First-principles data

Formula & Symmetry & Method & Result \\
\hline
trigonal Au$_2$Ag & No. 164 & r²SCAN & calculated band gap with spin-orbit coupling 0.00 eV \\
monoclinic PbPtRb & No. 12 & r²SCAN & interband ε2 (0.5 eV) 44; interband ε2 (0.75 eV) 27; interband ε2 (1 eV) 16; interband ε2 (1.25 eV) 11; interband ε2 (1.5 eV) 9.6; interband ε2 (2 eV) 6.2 \\